Simulation summary

| Compound | Space group | Functional | Remark | Result |
|---|---|---|---|---|
| CeAgP4O12 | P21/c | r2SCAN+U | - | E_above_hull 0.0 meV/atom; ρ_calc 3.87 g/cc |
| Tm2O2S | P-3m1 | r2SCAN shifted to the HSE06 gap | 4f levels left out | E_onset (direct absorption, α = 1/μm) 4.79 eV; calculated energy difference ΔE (absorption onset minus band gap) 0.61 eV; E_onset (direct absorption, α = 10/μm) 5.66 eV; linear absorption coefficient (direct transitions, 589 nm) 0.00 per μm; ideal solar cell efficiency η (thickness L = 0.5 μm, direct absorption) 0.0 % |
| Ag7CoF12 | P-1 | r2SCAN+U | - | E_f -1.43 eV per atom |
| MgTaPd4 | C2/m | DFT-r2SCAN | - | volume per atom 15.5 Å³/atom |